CuCrO2 (space group C2/m), neutral Cu monovacancy (V_Cu), 32-atom supercell / DFT-PBEsol / mean radial displacement of the defect's first coordination shell (positive outward) 0.057 Å / maximum displacement of a host atom from its unrelaxed position 0.096 Å